{"compound": "wurtz-kesterite Ag₂ZnSiS₄", "method": "r²SCANh", "net spin moment [μB/atom]": 0.00}
{"compound": "PbLaSe₃", "space_group": "#14", "method": "r²SCAN+rVV10", "E_f [eV atom⁻¹]": -1.24}
{"compound": "W₃B₂(201) surface", "space_group": "#127", "method": "r²SCAN", "remark": "on (201), next to W", "energy barrier for H₂O dissociation from the molecularly adsorbed state (r²SCAN) [eV]": 0.60, "adsorption energy ΔE_ads of H₂O dissociated into neighboring fragments, calculated with r2SCAN [eV]": -1.52, "r2SCAN saddle-point energy for H₂O dissociation [eV]": -0.246}
{"compound": "HfRh₆SiP₃(11-21) surface", "space_group": "#174", "method": "r²SCAN", "E_surf [J m⁻²]": 1.75}
{"compound": "LaCuCdAs₂", "space_group": "#156", "method": "HSE06", "calculated Eg^dir [eV]": 1.25, "calculated band gap with SOC [eV]": 0.43}
{"compound": "LaZnTl", "space_group": "#194", "method": "r²SCAN", "E_f [eV atom⁻¹]": -0.46}
{"compound": "Cu₂HgSnSeS₃", "space_group": "#8", "method": "r²SCAN+rVV10", "calculated band gap [eV]": 0.00}
{"compound": "BaBi₂O₄", "space_group": "#12", "method": "DD-r²SCANH with spin-orbit coupling", "calculated band gap [eV]": 4.73}
{"compound": "CsAgZrTe₃", "space_group": "#11", "method": "r²SCAN+rVV10", "net spin moment [μB/atom]": 0.00}
{"compound": "TaWB2", "space_group": "Amm2", "system": "(001) surface", "method": "r²SCAN", "E_surf [J m⁻²]": 2.99}
{"compound": "Y₅Ag₂Sb(001) surface", "space_group": "#140", "method": "r²SCAN+rVV10", "E_surf [J m⁻²]": 1.10}
{"compound": "Rh(331) surface", "space_group": "#225", "method": "r²SCAN", "E_surf [J m⁻²]": 2.60}
{"compound": "cubic TlI", "method": "r²SCAN+rVV10", "bulk modulus B [GPa]": 23, "measured": "TlI (Cmcm): bulk modulus = 17.1 GPa"}
{"compound": "La₂(HPO₃)₃", "space_group": "#62", "method": "a fit to the RPA's screening (on r²SCAN's bands)", "range-separation parameter of the model dielectric function [Å⁻¹]": 1.37}
{"compound": "Ga8Nb7SbO32", "space_group": "Cm", "method": "r²SCANh", "cell volume per atom [Å³/atom]": 12.3}
{"compound": "CuIrO₄", "space_group": "#65", "method": "r²SCAN", "bulk modulus B [GPa]": 208}